## trigonal Ag₂Au₂CaBa (P3̄m1, trigonal), at 2 gigapascals
SevenNet-l3i5 (machine-learned potential) results
remark: without LO-TO splitting
top zone-centre optical mode: 163 cm⁻¹

## orthorhombic ordered Ti₃Te₁.₅Se₀.₅ (Amm2, orthorhombic)
LDA results
density of states within about 0.4 eV of the Fermi energy: 0.836 states/eV per atom

## rhombohedral Ga₇P₂Bi₃Sb₂ (R3m, rhombohedral)
PBEsol results
formation energy per atom: -0.04 eV/atom

## beta-diniobium carbide
r2SCAN results
lattice constant a: 5.432 Å
unit-cell parameter c: 4.948 Å
crystallographic density Dx: 7.795 g/cm^3
mean nearest-neighbour distance: 2.188 Å
measured: a = 5.417, c = 4.972 Å (hexagonal); Nb2C (phase not stated): density 7.8 g/cm³

## tetragonal CuPt (P4/nmm, tetragonal), same cell size and shape as PtAu
HSE06 results
density of states within about 0.2 eV of the Fermi energy: 0.393 states/eV per atom
mean Fermi velocity ⟨vF⟩: 8.520 10⁵ m/s

## MgTiF6 (Fm-3m)
LDA results
volume per atom: 13.7 Å³ per atom

## cubic AlNaRbCsH₆ (F4̄3m, cubic), (001) in-plane biaxial strain of -1%
r2SCAN results
remark: without LO-TO splitting
top zone-centre optical mode: 1477 cm⁻¹

## rhombohedral Al₂InScN₄ (R3̄m, rhombohedral)
PBEsol on HSE06 bands with spin–orbit coupling results
remark: doubtful
one-third of the trace of the hole mobility tensor at room temperature: 107.5 cm²/(V s)
hole mobility along the c axis at room temperature: 217.6 cm²/(V s)
hole mobility perpendicular to the strained plane at room temperature: 217.6 cm²/(V s)

## monoclinic Pb₂Au₂LiNaTe₄ (P2, monoclinic), -3% [100] uniaxial strain
DD-r2SCANH results
calculated E_gap: 1.43 eV

## Cs3RbN6I2 (P4)
HSE06 results
volume per atom: 30.4 Å³ per atom

## HfGe (Pnma)
PET-OMat-S (machine-learned potential) results
volume per atom: 18.6 Å³ per atom

## orthorhombic AlBN₂ (Pmn2₁, orthorhombic), at 4 gigapascals
r2SCAN results
minimum optical phonon frequency ω_min at the Γ point (imaginary modes negative): 296.0 cm⁻¹
average lattice thermal conductivity at room temperature: 74.53 W/mK
orientation-averaged phonon thermal conductivity at room temperature for isotopically pure material: 76.26 W/mK

## hexagonal AuAgNa₆O₂ (P6̄m2, hexagonal)
mTASK results
remark: doubtful
harmonic mean of the directional hole effective masses: 2.412 m_0

## hexagonal Be₂Li₂PAs (P6̄m2, hexagonal)
PET-OMat-S (machine-learned potential) results
C44: 18.66 GPa
VRH Poisson's ratio: 0.207
vL (polycrystal): 6.225 km/s
polycrystalline transverse sound velocity: 3.785 km/s
elastic Debye temperature θD: 506.3 K

## KAuH2 (R-3m)
HSE06 results
formation energy per atom: -0.25 eV/atom

## trigonal MgLiKTe₂ (P3m1, trigonal)
r2SCAN results
remark: without LO-TO splitting
top zone-centre optical mode: 307 cm⁻¹